First-principles data

Compound	Space group	Case	Theory	Remark	Formation energy from the elements [eV per atom]	measured
orthorhombic Sn2Hg3Ag3	Pmm2	-	PET-OMAD-S (machine-learned potential)	-	0.03	-
tetragonal NiGeSe2	P4mm	-	rVV10	-	0.00	-
orthorhombic TaTi	Pmmn	-	GGA-PBE	doubtful: it includes the strain energy of another functional's geometry	0.12	-
LuAlO3	I4/mcm	-	GGA-PBEsol	-	-3.42	-
monoclinic ordered SnS0.75Se1.25	Cm	Cm order with 54% unlike pairs	PET-OMat-S+D3(BJ) (machine-learned potential)	-	-0.43	-
orthorhombic ordered Mg0.25Cd0.25Zn0.5O	Amm2	-	PBE+D4	-	-1.59	-
rhombohedral Bi2MnSe4	R-3m	-	TPSS	doubtful: it includes the strain energy of another functional's geometry	-0.43	-
rhombohedral Zr3Si3N8	R-3m	-	GGA-PBE	-	-0.93	-
monoclinic AlYO3	Cc	-	BLYP	-	-3.48	AlYO3 (perovskite, Pnma): formation enthalpy -1813.4 kJ/mol (298 K)
P2S3	C2/m	-	PBEsol+D3	doubtful: it includes the strain energy of another functional's geometry	-0.24	P2S3 (phase not stated): formation enthalpy -19.2 kcal/mol, or -0.167 eV/atom (relative to white phosphorus)
Zn2SiO4 phase II	-	-	SevenNet-0+D3(BJ) (machine-learned potential)	-	-2.09	Zn2SiO4 (R-3): formation enthalpy -1636.7 kJ/mol, or -2.4233 eV/atom (298 K)
orthorhombic Hg2MnGe2	Fmmm	-	GGA-PBE	not the ground state; doubtful: it includes the strain energy of another functional's geometry	0.14	-
hexagonal HfIn2CdO6	P-6m2	-	GGA-PBEsol	-	-1.87	-
tetragonal CdSnMg2O4	P4/mmm	-	r²SCAN	doubtful: it includes the strain energy of another functional's geometry	-1.76	-
L12 TiNi3	Pm-3m	-	AM05	-	-0.49	TiNi3 (P63/mmc): formation enthalpy -140.3 kJ/mol, or -0.3635 eV/atom
hexagonal ZrSiC2	P63mc	-	GGA-PBE	-	-0.04	-